Calculated properties

[r2SCAN+rVV10] borosilicate glass with a 4:15 molar ratio of boron to silicon (model composition Si30B8O72), reaction Si-O + NH3 → Si-NH2 + H-O of one molecule with one Si-O bond, minimum encountered when sampling such bonds (remark: barely checked against measurements; the glass is a bond-switching model; probably about 0.2 eV too low, to judge by coupled cluster on molecules): ΔE‡ (relative to the separated gas molecule and glass) = 0.27 eV
[r2SCAN+rVV10] amorphous HfO2 with a surface OH density of 6.7 nm⁻², reaction O-ZrCl3* + H2O → O-ZrCl2(OH)* + HCl (co-reactant's ligand exchange; following O-H* + ZrCl4 → O-ZrCl3* + HCl; the grafted Zr is bonded to one O and one OH of the surface), slab area 1.19 nm² per cell (remark: includes a rearrangement of the surface; one patch of a glass that a learned potential made): zero-point vibrational energy (ZPVE) correction to the adsorption energy prior to reaction = 0.12 eV
[HSE06-D3(BJ)//r2SCAN+rVV10] α-cristobalite SiO2(101) with 4.9 single silanols per nm², reaction O-GaMe2* + OH → O-GaMe(CH2)* + H2O (hydrogen abstraction by a radical; following O-H* + GaMe3 → O-GaMe2* + CH4; the grafted Ga is bonded to one O and one OH of the surface), 1.63 nm² cell (remark: the saddle may be that of another motion): theoretical E_gap (thin slab, incl. surface states, TS) = 2.89 eV
[r2SCAN ΔSCF on r2SCAN+rVV10 geometries] bare, unpassivated (-111) surface of the monoclinic polymorph of ZrO2, surface Zr atom (bonded to 6 O, and to I of the adsorbate; 1.4 Å below the adsorbate-free surface's top heavy atom; one of 4 alike) beside reacted TiI4 (split into I3Ti (on O and Zr) and I (on Zr)), 0.75 nm⁻² coverage (remark: its lab check passed, but had no case like this; other products may be lower; less sure for a transition metal in a compound): EB(Zr 3d5/2) − EB(substrate Zr 3d5/2) = 0.04 eV, Zr 3d5/2 CLS in the initial-state approximation, relative to the substrate peak = 0.15 eV, Zr 3d5/2 core-level shift from the substrate line (final-state part only) = -0.11 eV
[r2SCAN] amorphous indium gallium zinc oxide with an atomic ratio of In:Ga:Zn = 5:1:3, O atom (bonded to 2 In and 2 Zn; 3.15 Å from the defect) at an O vacancy holding one H (charge +1; as H on metal; the missing O was bonded to 4 In; nearest metals In at 2.0 Å, In at 2.0 Å, In at 2.3 Å, In at 3.6 Å and In at 3.6 Å) (remark: not checked against measurements; a learned potential made the glass; without the cell's charged background, about 0.2 eV higher per unit of positive charge; with the core hole its sign may differ): initial-state O 1s core-level shift (CLS) from the mean O binding energy in the defect-free film = -0.02 eV, initial-state O 1s core-level shift (CLS) from the same atom's binding energy in the pristine structure = 0.11 eV
[HSE06] AlN (aluminum nitride), complex of substitutional Ca on the Al site and substitutional Zn on the Al site, charge 0, spin 1, about C1 symmetry, nucleus: Al with 4 N at 1.86 to 1.90 Å, 1.9 Å from the atom with the most spin, the lower in isotropic coupling's size of 2 such: ²⁷Al nuclear quadrupole coupling constant (NQCC) = 6.26 MHz, EFG asymmetry parameter η = 0.57, N↑ − N↓ in the atom's Voronoi cell = -0.004 electrons, integrated s spin density inside the atomic PAW sphere = -0.003 electrons, p-projected spin magnetization within the atom's PAW sphere = -0.006 electrons, atomic d spin population ρd (PAW sphere) = 0.003 electrons
[r2SCAN + one-dimensional multiphonon theory with HSE06 coupling] 4H-silicon carbide, complex of a C-on-Si antisite and substitutional P on the Si site, kk configuration on Si sites, total magnetic moment 0 μ_B for q = +1 and 1 μ_B for q = 0 (remark: one charge is never the lowest (negative U); from an extrapolated curve; other routes probably dominate; such values missed their lab check badly, and real capture can be far faster): electron capture cross-section σn at 300 K via direct multiphonon emission, defect charge q = +1 before capture = 2.1e-18 cm²
[transition-state theory with Eckart tunneling on PW6B95-D3(BJ)//ωB97X-D3(BJ)] gas-phase ligand exchange Ti(N(CH3)2)3Cp + Zn(C2H5)2 → Ti(N(CH3)2)2(C2H5)Cp + Zn(N(CH3)2)(C2H5) (remark: not checked against measurements; part of the path wasn't followed, so the barrier may be higher): log10 of the bimolecular rate constant in cm³/(molecule·s) at 100 °C (high-pressure limit) = -27.4, log10 of the bimolecular rate constant in cm³/(molecule·s) at 200 °C (high-pressure limit) = -25.3, log10 of the bimolecular rate constant in cm³/(molecule·s) at 300 °C (high-pressure limit) = -24.0, log10 of the bimolecular rate constant in cm³/(molecule·s) at 400 °C (high-pressure limit) = -22.9
[DD-r2SCAN] cubic yttria (Ia-3), substitutional Zn on the Y site, on Y bonded to 6 O at 2.28 Å on average, magnetization 1 μB per cell at charge -2 and 0 μB per cell at charge -3 (remark: it has rearranged away from the named sites; one charge is never the lowest (negative U)): generalised configuration coordinate offset ΔQ between the -2 and -3 charge states = 3.70 amu^½ Å, largest atomic displacement between the -2 and -3 charge states = 0.57 Å
[r2SCAN] zinc-blende Ge0.5Si0.5 (F-43m), substitutional S on the Ge site, ordered model, charge q = 0 (remark: rough, as its electronic state depends on the k-points; rough, as a distortion around the defect is nearly unstable; sensitive to a small gap between the defect's levels): smallest eigenvalue of the on-site force-constant matrix of S = 2.8 eV/Å², intermediate principal on-site spring constant k_mid of sulfur = 2.8 eV/Å², maximum principal value of the onsite force-constant tensor Φii of the sulfur atom = 5.8 eV/Å²
[r2SCAN] isolated La atom dissolved in a-SiOₓ of composition x = 1.75, q = 0, average of the lowest-energy sites of the cells (remark: the glass is a bond-switching model): net spin magnetization = 1 μB
[harmonic transition-state theory on RPBE//rev-vdW-DF2] elementary step Al(CH3)F2* + * → Al(CH3)F* + F* on Rh(100): lg(k_fwd/s⁻¹) at 200 °C = 3.4, lg(k_fwd/s⁻¹) at 300 °C = 5.1, lg(k_fwd/s⁻¹) at 400 °C = 6.2, log10 of the backward rate constant in site⁻¹ s⁻¹ at 300 °C and unit coverages = 12.1, log10 of the probability of reaction per surface impingement from the gas at 300 °C = -7.7
[G0W0@ωB97X-D3(BJ)//ωB97X-D3(BJ)] gaseous GeCl2(PMe3), name: dichloro(trimethylphosphine)germanium: ionisation energy of occupied level 1, counted from the highest, degenerate levels grouped = 8.5 eV, ionisation energy of occupied level 2, counted from the highest, degenerate levels grouped = 10.1 eV, ionisation energy of occupied level 3, counted from the highest, degenerate levels grouped = 10.3 eV, ionisation energy of occupied level 4, counted from the highest, degenerate levels grouped = 10.7 eV, ionisation energy of occupied level 5, counted from the highest, degenerate levels grouped = 11.3 eV, ionisation energy of occupied level 6, counted from the highest, degenerate levels grouped = 11.8 eV
[r2SCAN] Al3Sc (Pm-3m), L12 structure, under a constant hydrostatic tension of 2 GPa, in tension along [100], other stresses relaxed, stress and strain counted from the hydrostatic state: stiffness of the softest long-wavelength acoustic mode at a tensile strain of 10% = 11.2 GPa
[r2SCAN+rVV10 on rev-vdW-DF2 geometries] bare Re(0001), ordered monolayer of the thiol C6H6S (R-SH → RS* + ½ H2, R = phenyl) (remark: not checked against measurements; a small difference, which magnifies errors): energy change per molecule added on taking the packing density from 4.36 to 5.08 per nm² (negative if energy is released) = -2.3 eV
[TASK on r2SCAN geometries] Y-substituted GaN (P63mc, Ga-site dopant fraction 6.25%, dopant concentration 2.7×10²¹ cm⁻³), regularly spaced neutral dopants, constrained to the pristine r2SCAN cell, no SO coupling (remark: not checked against measurements): scattering potential of the dopant for conduction electrons (product of cell volume and r.m.s. matrix element, wave vector change 0.61 Å⁻¹, 1.21 eV from the band edge) = 42 eV Å³